{"compound": "SrAu2In2", "space_group": "Pnma", "system": "(012) slab", "method": "r²SCAN", "surface formation energy [J m-2]": 0.77}
{"compound": "MgHg4Te5", "space_group": "P3m1", "system": "(11-20) slab", "method": "r²SCAN+rVV10", "surface formation energy [J m-2]": 0.26}
{"compound": "Mg3V2O8", "space_group": "Cmce", "system": "(131) surface", "method": "r²SCAN", "surface formation energy [J m-2]": 0.96}
{"compound": "V5Ge3", "space_group": "I4/mcm", "system": "(411) slab", "method": "r²SCAN+rVV10", "surface formation energy [J m-2]": 2.30}
{"compound": "BeCr2O4", "space_group": "Pnma", "system": "(011) surface", "method": "r²SCAN+U", "remark": "may be polar", "surface formation energy [J m-2]": 2.06}
{"compound": "Ti4As3", "space_group": "I-43d", "system": "(211) surface", "method": "GGA-PBEsol", "surface formation energy [J m-2]": 1.67}
{"compound": "ThTiGe3", "space_group": "P63/mmc", "system": "(10-10) surface", "method": "r²SCAN", "surface formation energy [J m-2]": 1.10}
{"compound": "Cu2Au3", "space_group": "I4/mmm", "system": "(001) slab", "method": "r²SCAN", "surface formation energy [J m-2]": 0.87, "experiment": "Cu0.4Au0.6 (alloy): mean surface energy 0.91 J/m² (1123 K)"}
{"compound": "Rb6OBr4", "space_group": "R-3c", "system": "(12-32) slab", "method": "r²SCAN+rVV10", "surface formation energy [J m-2]": 0.27}
{"compound": "Zr4NiZn", "space_group": "I422", "system": "(310) surface, no spin", "method": "r²SCAN", "surface formation energy [J m-2]": 1.77}
{"compound": "Nb2IrTe6", "space_group": "P-31m", "system": "(10-13) slab", "method": "r²SCAN+rVV10", "remark": "perhaps lowered by a distortion", "surface formation energy [J m-2]": 0.27}
{"compound": "Na3MoO4", "space_group": "Pmn21", "system": "(001) slab", "method": "r²SCAN+U+rVV10", "surface formation energy [J m-2]": 0.56}